Calculated properties

bixbyite diindium trioxide, Na_In, charge -1, spin 1/2, on the In site with 6 O at a mean 2.18 Å, about C1 symmetry, nucleus: Na with 6 O at 2.29 to 2.48 Å, part of the defect, 2.48 Å from the atom with the most spin | r2SCAN on HSE06 geometries (remark: this charge is never the stable one; the isotropic part lacks core polarization) | ²³Na isotropic hyperfine coupling constant -4.59 MHz | axial component (A∥ − A_iso)/2 of the sodium-23 hyperfine tensor 1.24 MHz
α-quartz SiO2 (space group P3221), interstitial Na, charge 0, spin 1/2, about C1 symmetry, nucleus: Na with 6 O at 2.18 to 2.42 Å, part of the defect, 2.71 Å from the atom with the most spin | r2SCAN on HSE06 geometries (remark: this charge is never the stable one; the isotropic part lacks core polarization) | ²³Na isotropic hyperfine coupling constant 8.66 MHz | axial component (A∥ − A_iso)/2 of the sodium-23 hyperfine tensor 0.44 MHz